formula	symmetry	method	maximum spin moment within an atomic sphere [Bohr magnetons]	experiment
La2MnNi2	Immm	r²SCAN	3.80	-
MnAu	P4/mmm	r²SCAN	4.21	ordered moment 4.6 μB (CsCl type, tetragonally distorted at room temperature, for Mn, extrapolated to 0 K)
triclinic MnC10O2N8H8	P-1, no. 2	r2SCAN+rVV10	4.11	-
Mn2Si	I4/mmm	r²SCAN	2.70	-
monoclinic Ba4 In1 Ir3 O12	C2/m, no. 12	r²SCAN	0.47	-
tetragonal Mg2 Pt9 V1	P4/mmm, no. 123	r²SCAN	1.09	-
hexagonal Ce1 Cu1 In1	P-62m, no. 189	r²SCAN	1.07	-
triclinic Ag1 Mo1 O6 Ti1	P1, no. 1	r²SCAN	0.40	-